{"compound": "zinc-blende cadmium sulfide", "system": "Re_Cd defect, with the pure elements as reservoirs", "method": "rev-vdW-DF2 with HSE06 band edges", "remark": "not checked against measurements", "defect formation energy E^f for a mid-gap Fermi level [eV]": 3.20, "defect charge state q (EF at midgap) [e]": 1}
{"compound": "B- and P-doped silica glass with B:P:Si = 3:2:14 (simulated as Si28B6P4O75)", "system": "reaction P=O + H2 → P(H)-OH of one molecule with one P=O bond, mean over 3 typical bonds", "method": "r2SCAN on r2SCAN+rVV10 geometries", "remark": "barely checked against measurements; the glass is a bond-switching model; probably about 0.2 eV too low, to judge by coupled cluster on molecules", "ETS (vs. free gas + empty glass) [eV]": 2.25, "activation energy relative to the molecule's lowest-energy state next to the bond [eV]": 2.14}
{"compound": "non-crystalline Ga-Zn oxide of metal composition Ga:Zn = 2:1", "system": "O atom (bonded to 2 Ga and 1 Zn; 3.24 Å from the defect) at an O vacancy (charge 0; the missing O was bonded to 2 Ga and 1 Zn; nearest metals Ga at 1.4 Å, Ga at 1.5 Å, Zn at 2.1 Å, Zn at 3.1 Å and Ga at 3.1 Å)", "method": "r2SCAN", "remark": "not checked against measurements; a learned potential made the glass; with the core hole its sign may differ", "ΔEB(O 1s, initial state) with respect to the pristine-film O average [eV]": -0.13, "initial-state O 1s core-level shift (CLS) from the same atom's binding energy in the pristine structure [eV]": -0.07}
{"compound": "a-InGaZnO (In:Ga:Zn = 2:3:1)", "system": "O atom (of a hydroxyl; neighbours In at 2.15 Å (which has 6 O), In at 2.24 Å (6 O), In at 2.39 Å (5 O); H at 0.981 Å; 0.98 Å from the defect) at interstitial H (charge +1; as a hydroxyl; nearest metals Ga at 2.6 Å, In at 2.6 Å, Ga at 2.7 Å, In at 2.8 Å and In at 3.0 Å), 1 eV broadening, energy scale calibrated to ZnO's measured peak", "method": "r2SCAN with a full core hole", "remark": "not checked against measurements; a learned potential made the glass", "O K-edge absorption cross section at the 1st of 2 peaks [Mb]": 1.27, "O K-edge XAS peak cross-section (peak 2 of 2) [Mb]": 0.40}
{"compound": "Si0.5Ge0.5(100)-(2×1), with one Cl on each dimer atom", "system": "etch step (*Ge)2(*SiCl)GeCl + Cl(g) → Ge-Cl-Si, with the radical bridging the two atoms whose bond has parted (Cl• breaking the Ge-Si dimer bond, from the Ge side), at a site where one Ge atom starts bonded to Cl at 2.16, Ge at 2.44, Ge at 2.45, Si at 2.47 Å, 1.22 nm² cell", "method": "r2SCAN+rVV10", "remark": "one random arrangement of the alloy; without the halogen atom's spin-orbit coupling", "ZPE contribution to the adsorption energy of the unreacted adsorbed state [eV]": 0.01}
{"compound": "the aqueous cleavage of the Si-O bond of Si(OH)3-OAl(OH)3⁻ (a cluster model of a silicate of Al) by HF with H3O⁺", "system": "3 further explicit waters, etchant at 1 mol/L, its parts already together, associative path", "method": "B3LYP-D4/C-PCM", "remark": "this method missed its lab check; the metal has fewer neighbors than in many solids, so may react far more easily than its film; the metal may hold too few waters; forms with a further bridge, which can be much lower, were left out", "Gibbs free energy increase at 25 °C between the two points that define the ωB97M-V barrier [kJ mol⁻¹]": 52.9}
{"compound": "non-crystalline In-Ga oxide of metal composition In:Ga = 1:5", "system": "O atom (bonded to 3 Ga at 1.81 to 1.95 Å), defect-free, quenched sample 3", "method": "r2SCAN", "remark": "such values missed their lab check; a learned potential made the glass", "NQCC C_Q for ¹⁷O [MHz]": 5.76, "asymmetry parameter of the nuclear quadrupole interaction": 0.06}
{"compound": "clean Pd(111)", "system": "ordered monolayer of the carboxylic acid C19H38O2 (R-COOH → RCOO* + ½ H2, R = octadecyl), 3.81 molecules per nm², 1 per cell", "method": "rev-vdW-DF2", "remark": "not checked against measurements; r2SCAN+rVV10's magnetism here may be an artefact", "energy change per molecule on reaction of the gas with the uncoated surface (negative if energy is released) [eV]": -1.78, "areal reaction energy ΔE/A (uncoated surface and gas as reference, ΔE < 0 favorable) [eV/nm²]": -6.8, "φ (uncoated substrate) [eV]": 5.59}
{"compound": "the first transition state in the aqueous cleavage of the Si-Si bond of SiH2(NH2)-SiH3 (a cluster model of silicon-rich nitride) by F⁻", "system": "3 further explicit waters, etchant at 1 mol/L, associative path; at this point: Si-F forms", "method": "ωB97M-V/SMD//B3LYP-D4", "Wiberg bond order between the central Si and the leaving Si": 0.90, "IAO partial charge of the central Si [e]": 0.87, "net atomic charge of the leaving Si from IAO population analysis [e]": 0.26, "WBI of the forming Si–F bond": 0.18}
{"compound": "diamond cubic silicon", "space_group": "Fd-3m, #227", "system": "(Au_Si–Mn_i) defect complex, charge 0, spin 2, about Cs symmetry, nucleus: Si with 4 Si at 2.32 to 2.36 Å, 4.83 Å from the atom with the most spin", "method": "r2SCAN on HSE06 geometries", "remark": "sensitive to the k-mesh", "spin-up minus spin-down electron count in the atom's Voronoi cell [electrons]": 0.045}
{"compound": "initially bare Rh(111), after adsorbing 4.0 I per nm²", "system": "removal of one surface atom as Rh(g), 0.75 nm² cell", "method": "rev-vdW-DF2//r2SCAN+rVV10", "remark": "not checked against measurements; an upper bound; r2SCAN+rVV10's magnetism here may be an artefact", "lowest removal energy found among the sites, with any ligands supplied by the surface [eV]": 7.16}
{"compound": "initially bare α-Al2O3(1-102), after adsorbing 1.6 HF per nm²", "system": "1.22 nm² cell", "method": "r2SCAN+rVV10", "Ev of the slab's upper half relative to E_vac [eV]": -7.12, "CBM of the slab's upper half vs. vacuum [eV]": -2.08}
{"compound": "NiN surface species on a Ni2Al3(10-11) slab with aluminum termination", "method": "r2SCAN+rVV10//rev-vdW-DF2", "remark": "the same calculation in rev-vdW-DF2 missed its lab check", "energy of formation from Ni(s), NH3(g) and H2(g) [eV]": 0.63}
{"compound": "a-SiOₓ with x = 1.5 and one extra Rh atom", "system": "charge +1, mean over cells", "method": "HSE06 on r2SCAN geometries", "remark": "not checked against measurements; the glass is a bond-switching model; charge or spin leaves the guest in some cells; an electronic state is unsure; a lower path may be missing", "Em (10 Å, from lowest-energy site) [eV]": 3.38}
{"compound": "alpha-quartz silica", "system": "Te_O defect, charge +1, spin 1/2, about C1 symmetry, nucleus: O with 2 Si at 1.63 Å, 3.11 Å from the atom with the most spin", "method": "HSE06", "¹⁷O Fermi contact term [MHz]": -27.8, "¹⁷O dipolar hyperfine coupling T (A∥ = a_iso + 2T) [MHz]": -5.09, "¹⁷O quadrupolar coupling constant CQ [MHz]": -5.17, "nuclear quadrupole coupling asymmetry η": 0.44, "spin-up minus spin-down electron count in the atom's Voronoi cell [electrons]": 0.050, "local s-channel spin population (PAW-sphere projection) [electrons]": 0.003}
{"compound": "F-terminated diamond(100)-(2×1), one F per dimer atom", "system": "etch step (*C)2(*CF)CF + HF(g) → (*C)2CF2 + *CHF (HF breaking the C-C dimer bond), 1.01 nm² cell", "method": "HSE06-D3(BJ)//r2SCAN+rVV10", "remark": "r2SCAN+rVV10 missed its lab check on barriers", "barrier height ΔE‡ above the adsorbed pre-reaction complex [eV]": 6.60, "E(TS) − E(separated reactants) [eV]": 6.53, "backward barrier [eV]": 0.80, "effective barrier (largest energy rise from an earlier to a later state along the pathway) [eV]": 6.60}
{"compound": "gaseous Nd(C2H12B2N)3(thf) (C2H12B2N has SMILES [BH3-][N+]([BH3-])(C)C)", "system": "from the crystal with space group Pca21, 8 formula units per primitive cell, an ordered model of a disordered crystal", "method": "rev-vdW-DF2", "electric dipole moment [D]": 4.37, "Nd-O bond length (avg.) [Å]": 2.541, "Nd-B bond length (avg.) [Å]": 2.860}
{"compound": "wurtzite gallium nitride", "space_group": "P6_3mc, #186", "system": "(P_N–Ga_i) defect complex, charge +1, C1 symmetry, local vibrational mode: the 3rd highest of 4 found about its light atoms, in a phonon gap", "method": "r2SCAN", "remark": "its lab check passed, but had no case like this", "vibrational frequency in the harmonic approximation [1/cm]": 408}
{"compound": "breaking of the silicon-silicon bond in Si(SiH3)(OH)2-SiH3 (a molecular model of silicon) by the HF2⁻ ion in water", "system": "1 further explicit water, etchant at 1 mol/L, associative path", "method": "DLPNO-CCSD(T)/CBS//B3LYP-D4 plus ωB97M-V/SMD solvation", "remark": "this method missed its lab check; the change with temperature is unreliable; with so few waters the barrier may be far off", "lg(k/s⁻¹) per bond from Eyring theory at 80 °C and c(etchant) = 1 mol/L": 3.0}
{"compound": "gaseous YCl3(py)", "system": "name: trichloro(pyridine)yttrium", "method": "binary-encounter-Bethe (BEB) theory on Hartree-Fock orbitals with an ωB97M-V threshold", "remark": "not checked against measurements", "peak electron-impact total ionization cross section (TICS) [Å²]": 24.2, "peak position of the electron-impact ionization cross section [eV]": 74}
{"compound": "anatase titanium dioxide", "space_group": "I4_1/amd, #141", "system": "migration of the Ni interstitial, path: the lowest for long-range travel, charge +2", "method": "HSE06", "remark": "a rival form or path lies close; the supercell may bias an open shell's anisotropy; not checked against measurements", "strain derivative of the migration barrier for biaxial strain in the (001) plane (tensile positive) [meV/%]": 54, "lowest (signed) strain coefficient of the migration energy among orientations, under uniaxial tension along [100] [meV/%]": -47, "largest (most positive) strain coefficient of the migration energy among orientations, under uniaxial tension along [100] [meV/%]": 90}
{"compound": "hexagonal 2H-MoTe2 (P63/mmc) with Te sites 2.08% occupied by I (5.4×10²⁰ dopants/cm³)", "system": "bulk layered crystal, periodic array of neutral dopants, at the undoped r2SCAN+rVV10 lattice, no spin-orbit coupling", "method": "r2SCAN on r2SCAN+rVV10 geometries", "remark": "the same calculation in HSE06 missed its lab check", "calculated carrier-induced bandgap shift at matched electron density (undoped host, uniform neutralising background) [eV]": -0.002}
{"compound": "slab model of the monoclinic Hf0.5Zr0.5O2 (-111) surface (P21/c, free-standing, 6 cation layers)", "system": "Hf and Zr in alternate planes, bare, doped with 2 Lu for Hf and 1 O vacancy per 44 Å² cell, dopants in the outermost cation layer", "method": "r2SCAN+rVV10", "remark": "not checked against measurements; the k-mesh can miss a band edge; 4f levels left out", "ionisation energy at the face closer to the dopants [eV]": 5.94, "far-side ionization potential (IP) [eV]": 6.83, "E_vac − E_CBM at the surface near the dopants [eV]": 1.99, "depth of the conduction band minimum below the vacuum level of the far face [eV]": 2.88, "calculated Eg (counting any surface states) [eV]": 4.0}
{"compound": "clean (10-10) surface of AlN", "system": "F atom (bonded to C; one of 2 alike) of intact adsorbed CF2, coverage 1.08 per nm²", "method": "PBEsol ΔSCF on r2SCAN+rVV10 geometries", "remark": "not checked against measurements; at best metastable, as a reacted form is lower", "F 1s core-level shift (CLS) from the line of F bound to C in gas-phase CF2 [eV]": -4.76}
{"compound": "clean Nb(110)", "system": "ordered monolayer of the carboxylic acid C19H38O2 (R-COOH → RCOO* + ½ H2, R = octadecyl)", "method": "r2SCAN+rVV10 on rev-vdW-DF2 geometries", "remark": "not checked against measurements; a small difference, which magnifies errors; at one density or more, a carboxylate has bent over, and binds through its carbon too", "incremental reaction energy per added molecule (3.72 → 4.34 nm⁻², negative if exothermic) [eV]": -3.6, "incremental reaction energy per added molecule (4.34 → 5.21 nm⁻², negative if exothermic) [eV]": -4.1}
{"compound": "Al(N(CH3)2)2Cp adsorbed on NiAl(100) with Al termination", "method": "RPBE//rev-vdW-DF2", "remark": "the same calculation in rev-vdW-DF2 missed its lab check; an adsorbate's ring lies on the surface, and has nearly left its metal", "energy of formation from gaseous Al(N(CH3)2)2Cp [eV]": -1.96, "formation energy (reference phases: Al(s), CH4(g), NH3(g), H2(g)) [eV]": 9.01}
{"compound": "stack of α-In2Se3 (fourfold side up), α-In2Se3 (fourfold side down) and α-In2Se3 (fourfold side down) (bottom to top) in AcBbA CaAbC BcCaB stacking", "system": "sites lettered from the bottom, anions in capitals", "method": "rev-vdW-DF2 with spin-orbit coupling", "remark": "not checked against measurements; rough, as the gap is nearly or fully closed", "valence band edge relative to the vacuum level above the top surface (at 0.30 of the distance from Γ to M) [eV]": -6.458, "proportion of the valence-band-edge state localised in layer 1 from the bottom [%]": 0.00, "proportion of the valence-band-edge state localised in layer 2 from the bottom [%]": 0.00, "proportion of the valence-band-edge state localised in layer 3 from the bottom [%]": 100, "conduction band edge Ec at 0.08 of the Γ–K distance from the zone center, relative to the vacuum level on the upper side [eV]": -6.471, "proportion of the conduction-band-edge state localised in layer 1 from the bottom [%]": 4}
{"compound": "a-InGaZnO (In:Ga:Zn = 4:1:1)", "system": "O atom (bonded to 4 In; 2.85 Å from the defect) at an O vacancy holding one H (charge +1; as H on metal; the missing O was bonded to 3 In; nearest metals In at 2.1 Å, In at 2.3 Å, In at 2.5 Å, In at 3.1 Å and In at 3.2 Å)", "method": "HSE06 on r2SCAN geometries", "remark": "such values missed their lab check; a learned potential made the glass", "NQCC C_Q for ¹⁷O [MHz]": 2.31}
{"compound": "rock salt ZnO with Na on 25% of the cation sites and Y on 25% of the cation sites", "system": "stress-free, one quasi-random Zn24Na12Y12O48 cell", "method": "r2SCAN+rVV10", "remark": "not checked against measurements", "a [Å]": 4.525}
{"compound": "P replacing one Si atom near the interface of the Si4O5N2/Si(001) stack after H addition", "system": "1.0 Å into the Si from interface 1", "method": "HSE06", "remark": "one site in one model; not checked against measurements", "defect binding energy (positive if binding is favorable) relative to H_i placed 5.5 Å inside the Si, with the Fermi energy at the VBM of Si [eV]": 0.49, "energy released on capture of an interstitial H atom from 5.5 Å inside the Si with the Fermi level midway between the VBM and CBM of Si [eV]": 1.41, "energy released on capture of an interstitial H atom from 5.5 Å inside the Si (EC − EF = 0 in Si) [eV]": 1.95}
{"compound": "clean Ir(111)", "system": "gain peak (mostly the antisymmetric C-H stretch of CH3 bonded to C; the lower in wavenumber of 2 such) in the infrared difference spectrum (after less before, reacting groups only, field normal to the surface, 20 cm-1 line width) of the step ZnEt2 → ZnEt* + Et*, 1.0 nm² cell", "method": "r2SCAN+rVV10", "remark": "not checked against measurements; noisy force constants; the product may have lower forms", "increase in IIR per cell, reported as one line of the same peak amplitude [km/mol]": 16}
{"compound": "gas-phase abstraction Ti(CH3)2Cp2 + H → Ti(CH2)(CH3)Cp2 + H2", "method": "transition-state theory with Eckart tunneling on PBE0-D3(BJ)//ωB97X-D3(BJ)", "remark": "not checked against measurements", "log10(k∞/cm³ molecule⁻¹ s⁻¹) at 100 °C": -11.8, "log10(k∞/cm³ molecule⁻¹ s⁻¹) at 200 °C": -11.5, "log10(k∞/cm³ molecule⁻¹ s⁻¹) at 300 °C": -11.4, "log10(k∞/cm³ molecule⁻¹ s⁻¹) at 400 °C": -11.2}